DFT results

We ran SevenNet-l3i5 (machine-learned potential) on the (101) surface of Ta4MnSi (P4/mcc) (7.8 Å film) and found that its γ_surf is 2.1 J/m^2.

When Ni substituting for Ge in MgGeP2 (I-42d) (1 in 8) is calculated with BEEF-vdW, the ΔE_sub is 1.7 eV.

We ran r2SCAN+D3(BJ) on a neutral La-on-Sc antisite (LaSc) in LaSc2Zn (P4/mmm) (cell size N_atoms = 32) and found that its near-Fermi-level density of states (DOS, window half-width ≈ 0.4 eV) is 1.067 states/eV per atom.

We ran DFT-HSE06 on the CaZrV2O8(100) surface (I-4m2) (7.0-Å-thick slab) and found that its mean nearest-neighbor separation is 1.778 Å, its slab thickness between the outermost nuclei is 6.242 Å and its shortest nearest-neighbor distance is 1.603 Å.

We ran DFT-r2SCAN on a Ge dopant on a P site (GeP) in ordered Ga0.75Al0.25P0.5Sb0.5 (C2) (site fraction 1/8) and found that its ΔE_sub is 1.5 eV.

When Zr substituting for Y in hcp Y (P63/mmc) (1 in 36) is calculated with PET-OMAD-S (machine-learned potential), the ΔE_sub is 0.3 eV.

We ran DFT-PBEsol on Zr8Sn (I4/mmm) (remark: without LO-TO splitting) and found that its highest Γ-point phonon frequency is 182 cm⁻¹.

We ran HISS+SOC on the LaInO(100) surface (P4/nmm) (6.1-Å-thick slab) (remark: doubtful: it includes the strain energy of another functional's geometry) and found that its γ_surf is 0.8 J/m^2.

We ran PET-OMat-S (machine-learned potential) on a neutral Zn-on-Cd antisite (site 2 of 4) in MgCd4Zn3O8 (P3m1) (48-atom cell, from the pure elements) and found that its formation energy E_f is -1.0 eV.

When the (100) surface of Ag2CuSnTe4 (I-42m) (15.3 Å film) is calculated with DFT-r2SCAN, the WF is 4.9 eV.

When terbium oxychloride (P4/nmm) is calculated with DFT-HSE06, the total magnetic moment per atom is 2.0 μ_B/atom.

We ran HSEsol on the La8Zn(110) surface (I4/mmm) (22.6-Å-thick slab) and found that its WF is 2.9 eV.

When Ni3PtPd3Al (C2/c) is calculated with HSEsol, the spin polarization around the Fermi energy is -23.59 % and the maximum spin magnetic moment on a single atom is 1.093 μ_B.

We ran rMS-RPBEl on a slab model of the (001) surface of Ba3Ag2Sn2 (around 8 Å in thickness, indices relative to the ordered structure's axes, outermost Sn exchanged for Si) and found that its near-Fermi-level density of states (DOS, window half-width ≈ 0.2 eV) is 0.612 states/eV per atom.

We ran DFT-r2SCAN on the (110) surface of EuHg (Pm-3m) (10.7 Å film) (remark: doubtful) and found that its near-Fermi-level density of states (DOS, window half-width ≈ 0.2 eV) is 1.029 states/eV per atom.

When a neutral missing As atom (VAs) (site 4 of 4) in Ga3PAs2 (Pm) (24-atom cell, chemical potentials of the pure elements) is calculated with DFT-PBEsol, the formation energy E_f is 2.9 eV.

When a H dopant on an O site (HO) (site 3 of 4) in monocalcium aluminate (P21/m) (site fraction 1/16) is calculated with DFT (LDA) (remark: doubtful: it includes the strain energy of another functional's geometry), the ΔE_sub is 8.0 eV.

When ScRuPtSn (I-4m2) is calculated with TM, the near-Fermi-level density of states (DOS, window half-width ≈ 0.4 eV) is 0.292 states/eV per atom.

We ran DFT-PBEsol on the Y5Bi4Se(100) surface (I4/m) (4.8-Å-thick slab) and found that its near-Fermi-level density of states (DOS, window half-width ≈ 0.2 eV) is 0.572 states/eV per atom.

When the BaSr8Ca4(100) surface (I4/m) (22.1-Å-thick slab) is calculated with DFT-HSE06, the computed electronic band gap is 0.0 eV.

We ran DFT-PBEsol on a neutral missing Ge atom (VGe) in Sc2GeN (R-3m) (28-atom cell, chemical potentials of the pure elements) and found that its formation energy E_f is 2.1 eV.

We ran PET-OMat-S (machine-learned potential) on Ti5Mn4Cu (P4/mmm) and found that its bulk elastic modulus is 147 GPa.

We ran DFT-PBEsol on a N dopant on a S site (NS) in Cu3AsS4 (P-43m) (site fraction 1/16) and found that its near-Fermi-level density of states (DOS, window half-width ≈ 0.4 eV) is 0.444 states/eV per atom.

We ran AM05 on a Si dopant on a P site (SiP) (next to 4 Al) in In2Al5P3As4 (R3m) (site fraction 1/9) (remark: doubtful) and found that its net magnetic moment of the simulation cell (spin only) is 0.971 μ_B.